According to DFT (r2SCAN), a substitutional cobalt impurity at the nickel site (CoNi) in Ca₃PtPd₂Ni₆ (C2/m) (1 in 18) has a density of states within about 0.4 eV of the Fermi level of 0.722 states/eV per atom, a spin polarisation near the Fermi level of -48.72 %, a net spin moment of the cell of 9.895 μB and a largest spin moment on one atom of 1.943 μB. According to PBEsol+DMFT, Mn4RhCo3 (I4/mmm) has a largest lasting moment of a d shell in the paramagnet of 3.414 μB and a largest instantaneous moment of a d shell of 3.606 μB.